Computed values

[Cu(C$_{10}$H$_{12}$N$_2$O$_8$)]²⁻ in aqueous solution, distorted octahedral, doublet, ligand bound by 2 amine N and 4 carboxyl O; ligand, in any protonation state: ethylenediaminetetraacetate by B3LYP-D4/C-PCM with no outer waters -> shortest Cu–O(carboxyl) bond length 1.963 Å, max r(Cu–O) for bound carboxyl O 2.156 Å, d(Cu–N_amine) 2.273 Å